## trigonal Al₂GaIn₃Sb₆ (space group No. 157)
DFT (PBEsol) results
G_VRH: 23.69 GPa
E_VRH: 60.75 GPa
highest Γ-point phonon frequency of the simulation cell: 298.2 1/cm
ΔH_mix relative to InGaSb₂ (P3m1) and InAlSb₂ (P3m1): 1.538 meV/atom
polycrystalline Poisson's ratio ν (Hill average): 0.282
Vickers hardness (empirical model): 3.577 GPa

## monoclinic AuBiIn (space group No. 12)
PET-MAD-S 1.6 (machine-learned potential) results
G_VRH: 12.21 GPa
E_VRH: 34.27 GPa
polycrystalline Poisson's ratio ν (Hill average): 0.403
polycrystalline longitudinal sound velocity: 2.599 km/s
v_t (polycrystal): 1.048 km/s
Debye temperature (elastic): 119.4 K

## rhombohedral In₃O₆V (space group No. 146)
MACE-MPA-0 (machine-learned potential) results
G_VRH: 60.53 GPa
E_VRH: 161.3 GPa
highest Γ-point phonon frequency of the simulation cell: 591.7 1/cm
ΔH_mix relative to In₂O₃ (R3̄c) and V₂O₃ (R3̄c): 31.80 meV/atom
polycrystalline Poisson's ratio ν (Hill average): 0.332
polycrystalline longitudinal sound velocity: 6.069 km/s

## WRu2Ni2 (space group Fmm2)
MACE-MPA-0 (machine-learned potential) results
G_VRH: 97.33 GPa
E_VRH: 259.4 GPa
elastic stiffness constant C11: 391.7 GPa
elastic stiffness constant C12: 175.1 GPa
elastic stiffness constant C13: 218.6 GPa
elastic stiffness constant C33: 317.5 GPa

## RuRh8 (space group I4/mmm)
PET-OMat-S (machine-learned potential) results
G_VRH: 148.0 GPa
E_VRH: 370.7 GPa
elastic stiffness constant C11: 465.6 GPa
elastic stiffness constant C12: 107.8 GPa
elastic stiffness constant C13: 175.3 GPa
elastic stiffness constant C33: 399.6 GPa

## RbMgAgTe2 (space group I-4m2)
SOGGA results
G_VRH: 11.60 GPa
E_VRH: 29.90 GPa
elastic stiffness constant C11: 54.17 GPa
elastic stiffness constant C12: 9.96 GPa
elastic stiffness constant C13: 12.91 GPa

## monoclinic AlCuTe₂ (space group No. 6)
PET-MAD-S 1.6+D3(BJ) (machine-learned potential) results
G_VRH: 12.79 GPa
E_VRH: 33.58 GPa
polycrystalline Poisson's ratio ν (Hill average): 0.313

## monoclinic C₃Ge₂Si₄Sn (space group No. 8)
PET-MAD-S 1.6 (machine-learned potential) results
G_VRH: 78.38 GPa
E_VRH: 194.2 GPa
highest Γ-point phonon frequency of the simulation cell: 761.3 1/cm
polycrystalline Poisson's ratio ν (Hill average): 0.239
polycrystalline longitudinal sound velocity: 7.026 km/s
v_t (polycrystal): 4.114 km/s